| Compound | Symmetry | Theory | Result |
|---|---|---|---|
| Zr2Ni2Rh4B | I4/mmm, #139 | DFT (r2SCAN) | modulus of the boron nuclear quadrupole coupling e²Qq/h 0.209 MHz; maximum boron nuclear quadrupole resonance (NQR) frequency 0.104 MHz |
| Ti2Co5ZnB2 | P4/mbm, #127 | DFT (r2SCAN) | Ti 3d electron count per atom (filled states) 2.9; normalized first moment of the occupied Ti 3d projected density of states about EF -2.72 eV; Co 3d electron count per atom (filled states) 7.9; normalized first moment of the occupied Co 3d projected density of states about EF -2.47 eV; Zn 3d electron count per atom (filled states) 9.9; normalized first moment of the occupied Zn 3d projected density of states about EF -7.38 eV |
| BaHf2F10 | C2/c, #15 | DFT (r2SCAN) | C44 12.4 GPa; C55 49.1 GPa; C66 19.8 GPa; C15 -11.0 GPa; C25 -4.7 GPa; C35 -10.9 GPa |
| Cs2Mg3NpF12 | R-3m, #166 | DFT (r2SCAN) | total magnetic moment per atom 0.00 μB/atom |
| NH4V3O7 | P-1 | r2SCAN+U+rVV10 | hole effective mass parallel to the layers 4.2 m_e; effective hole mass for density of states calculations 7.5 m_e; NV (300 K) 5.2e+20 cm^-3; separation of the two highest valence bands in the VBM spin channel 0.00 eV; absolute energy difference between the majority- and minority-spin VBMs 2.07 eV |
| Y5SnTe4 | I4/m, #87 | r2SCAN+rVV10 | Y 4d partial density of states at the Fermi level per eV per Y atom 0.73; Sn 5s partial density of states at the Fermi level per eV per Sn atom 0.006; Sn 5p partial density of states at the Fermi level per eV per Sn atom 0.14; Te 5s partial density of states at the Fermi level per eV per Te atom 0.006; Te 5p partial density of states at the Fermi level per eV per Te atom 0.073 |
| HgCdSe2 | P3m1, #156 | r2SCAN+rVV10 | EFG tensor eigenvalue Vzz for Cd 0.84 ×10²¹ V/m²; EFG asymmetry parameter η at the Cd site 0.00 |
| YZn4Ga3 | P4/mmm, #123 | DFT (r2SCAN) | shortest Ga–Ga distance 2.38 Å; shortest Zn–Ga bond length 2.51 Å; shortest Y–Ga bond length 3.20 Å |